Simulation summary

According to PBEsol, Ag2GaAlO4 (P-3m1, trigonal) has a volume per atom of 11.4 Å^3/atom.

At the PBEsol level, AlB3N4 (P-43m) (-1.5% uniaxial strain along [111]) (remark: without LO-TO splitting) shows a highest Γ-point phonon frequency of 1032 1/cm.

According to LDA+SOC, Hf5Si (R32) has a calculated band gap Eg of 0.00 eV.

At the PBEsol level, Pd9Mg2Zn (P-3m1, trigonal) shows a mean density of states in a window of roughly ±0.4 eV centred on EF of 0.842 states/eV per atom, a Voigt–Reuss–Hill shear modulus of 44.77 GPa, a Young's modulus (Voigt–Reuss–Hill average) of 122.9 GPa, a highest phonon frequency at q = 0 for the cell used in the calculation of 275.2 1/cm, a ΔH_mix relative to Pd3Zn (Pm-3m) and Pd3Mg (Pm-3m) of 1.290 meV atom⁻¹ and a Hill-averaged Poisson ratio of 0.373.

At the r2SCAN level, Pb2Sn2HgS5 (Cm, monoclinic) (+0.75% biaxial strain in the (010) plane) shows a volume per atom of 26.1 Å^3/atom.

According to r2SCAN, HfNbCSn (P6_3mc, hexagonal) has a lattice constant a of 3.262 Å, a c of 14.30 Å, a D_calc of 10.13 g/cm^3 and a mean NN distance of 2.423 Å.

At the r2SCAN level, Si2Se3O (C2) shows a highest phonon frequency at q = 0 for the cell used in the calculation of 1008 1/cm.

At the r2SCAN level, Cs2KInCl6 (R-3, rhombohedral) shows a formation enthalpy of -2.00 eV atom⁻¹.

At the PET-MAD-S 1.6+D3(BJ) (machine-learned potential) level, Ba2Ag5BiSe2S4 (C2/m) shows a S-wave velocity of the polycrystalline material of 1.695 km s⁻¹ and a Debye temperature (elastic) of 196.4 K.

According to LDA, CaPdZnGa2 (I-4m2, tetragonal) has a mean density of states in a window of roughly ±0.2 eV centred on EF of 0.448 states/eV per atom.

At the OFR2 level, Ti2NbSi2 (P4/mbm, tetragonal) shows a mean density of states in a window of roughly ±0.2 eV centred on EF of 0.466 states/eV per atom.

According to LDA, LiHfPdGa (F-43m, cubic) has a calculated minimum direct energy gap of 1.569 eV.